With DFT (PBEsol), we obtain for Ti2CrN3 in C2/m, No. 12 (+1.5% shear strain between [010] and [001]) a net magnetization of 0.2 μ_B/atom.
Calculations on PdPt4Ni3 in P4mm with DFT (PBEsol) yield a net magnetization of 0.4 μ_B/atom.
Calculations on HCrO2 in Pnma, No. 62 with DFT (PBE) yield a net magnetization of 0.8 μ_B/atom.
With DFT (PBEsol), we obtain for Fe3Co2 in Fmmm, No. 69 (+0.75% biaxial strain in the (001) plane) a net magnetization of 2.1 μ_B/atom.
Calculations on CrTiCN in R3m, No. 160 (+2% biaxial strain in the (0001) plane) with revTPSS (remark: not the ground state) yield a net magnetization of 0.6 μ_B/atom.
Calculations on cubic CaRuO3 in Pm-3m (on the lattice of SrRuO3) with revTPSS yield a net magnetization of 0.4 μ_B/atom.
Calculations on VMn12Fe10B6 in F-43m, No. 216 with DFT (PBE) yield a net magnetization of 0.8 μ_B/atom.
Calculations on Mo3ReS8 in P-6m2, No. 187 with DFT (r2SCAN) yield a net magnetization of 0.1 μ_B/atom.